| formula | functional | remark | result |
|---|---|---|---|
| SiClN(CH$_3$)$_2$/Mo$_5$Si$_3$(110) (Si-terminated) | rev-vdW-DF2 | - | d(Si_ads–Mo_surf), shortest 2.48 Å; max. C-N bond length (adsorbate) 1.46 Å; N–Si bond distance in the adsorbate 1.73 Å; Si–Cl bond distance in the adsorbate 2.12 Å |
| SiBr$_2$Cl/Mo$_3$Si(110) (Si-terminated) | rev-vdW-DF2 | - | d(Si_ads–Mo_surf), shortest 2.45 Å; shortest silicon-silicon bond from adsorbate to surface 2.89 Å; d(Br_ads–Mo_surf), shortest 2.88 Å; Cl–Si bond distance in the adsorbate 2.08 Å; Si–Br bond distance in the adsorbate 2.44 Å |
| Mo(321) with adsorbed SiHBr | rev-vdW-DF2 | some starts fell apart, so it may be short-lived | d(Si_ads–Mo_surf), shortest 2.43 Å; d(H_ads–Mo_surf), shortest 1.94 Å; d(Br_ads–Mo_surf), shortest 2.78 Å; Si–H bond distance in the adsorbate 1.66 Å; Si–Br bond distance in the adsorbate 2.44 Å |